hydroxylated monoclinic ZrO2(-111) with 4.5 bridging OH per nm², ordered monolayer of the silanetriol C12H28O3Si (O-H* + R-Si(OH)3 → O-Si(OH)2R* + H2O, R = dodecyl) by r2SCAN+rVV10 on rev-vdW-DF2 geometries (remark: not checked against measurements; the silanes aren't cross-linked; a small difference, which magnifies errors; at one density or more, includes a rearrangement of the surface; at one density or more, protons moved, so the layer isn't quite the equation's product) => reaction energy ΔEr per molecule inserted into the monolayer (from 2.25 to 4.51 molecules/nm², negative if downhill) -1.6 eV